Compound & Space group & Method & Result \\
\hline
SrAgSi & I-4m2, tetragonal & r2SCAN+D3(BJ) & mean atomic volume 24.6 Å3/atom \\
Ru$_{2}$Si & P-62m, hexagonal & r2SCAN & density of states N(E) averaged over approximately E$_{F}$ ± 0.2 eV 0.668 states/eV per atom \\